First-principles data

Q: What does PBEsol give for a (010)-oriented Cd₃Mg₂S₄Se surface in Imm2, #44 (d_slab = 8.2 Å)?
A: The surface energy is 0.5 J/m².

Task: estimate the r2SCAN result for a (0001)-oriented Au₂Pt₇ surface in P-31m, #162 (d_slab = 6.9 Å).
Answer: surface energy 1.6 J/m²

Task: estimate the PBEsol result for the (10-10) surface of Sc2Fe3Si in P63/mmc (4.2 Å film).
Answer: surface energy 2.2 J/m²

Task: estimate the r2SCAN result for a (10-11)-oriented AlB2-type TiB₂ surface (d_slab = 8.1 Å).
Answer: surface energy 3.2 J/m²

Q: What does MEAM (force field) give for the (11-20) surface of Fe3Co3Ni in R3m (3.7 Å film)?
A: The surface energy is 2.2 J/m².

Task: estimate the PBEsol result for the (110) surface of AuSnBi in F-43m (9.7 Å film).
Answer: surface energy 0.5 J/m²

Q: What does HSE06 give for a (001)-oriented Fe₄ScP₂ surface in P4₂/mnm, #136 (d_slab = 7.0 Å) (remark: doubtful: it includes the strain energy of another functional's geometry)?
A: The surface energy is 1.4 J/m².

Q: What does HSE06 give for a (110)-oriented GeSiC surface in I4₁md, #109 (d_slab = 7.1 Å) (remark: doubtful: it includes the strain energy of another functional's geometry)?
A: The surface energy is 1.3 J/m².

Task: estimate the SevenNet-l3i5 (machine-learned potential) result for a (010)-oriented Al₃NiCoIr surface in Amm2, #38 (d_slab = 8.2 Å).
Answer: surface energy 1.5 J/m²

Task: estimate the r2SCAN result for a (001)-oriented Cu₄Pd₄Pt surface in I4/mmm, #139 (d_slab = 7.4 Å).
Answer: surface energy 1.7 J/m²

Q: What does PBEsol give for a (001)-oriented RuAsSe surface in P2₁/c, #14 (d_slab = 8.5 Å)?
A: The surface energy is 1.0 J/m².

Task: estimate the r2SCAN result for a (101)-oriented ZnRh₄Hf₅ surface in P4/mmm, #123 (d_slab = 12.9 Å).
Answer: surface energy 2.3 J/m²